Computed values

We ran r2SCAN+rVV10//PBE0-D3(BJ) on the gas-phase reaction RuH2(PF3)4 → Ru(PF3)4 + H2 (remark: not checked against measurements) and found that its ΔH_r(T = 298 K) is 154.0 kJ mol⁻¹.